First-principles data

Nb10Ge7(11-20) slab (space group P-31m); DFT (r2SCAN); surface energy γ 1.95 J/m²